DFT results

LiSrBO3 [#14]; r²SCAN; average on-site IFC (Li) 75 N/m; average on-site IFC (Sr) 127 N/m; average on-site IFC (B) 624 N/m; average on-site IFC (O) 295 N/m
α-BBO (BaB2O4); r²SCAN; average on-site IFC (Ba) 97 N/m; average on-site IFC (B) 654 N/m; average on-site IFC (O) 386 N/m